Simulation summary

Formula	Space group	Theory	Mass density [g cm⁻³]	Signed distance to the hull of all other phases (positive above) [meV per atom]	Atomisation energy per atom [eV atom⁻¹]	D(EF) [per eV per atom]
Sr2MnReO6	I4/mmm	PBE	6.81	38	5.56	0.36